DFT-PBE run on AlB2-type scandium diboride finished: density of states within about 0.2 eV of the Fermi level = 0.304 states/eV per atom, mean Fermi velocity = 6.029 10⁵ m/s
PET-OMAD-S (machine-learned potential) run on Se2Sn3Te (No. 164) finished: shear modulus (Hill average) = 23.05 GPa, Young's modulus (Hill average) = 59.32 GPa, elastic constant C11 = 76.11 GPa, elastic constant C12 = 22.47 GPa, elastic constant C13 = 39.50 GPa, elastic constant C33 = 61.81 GPa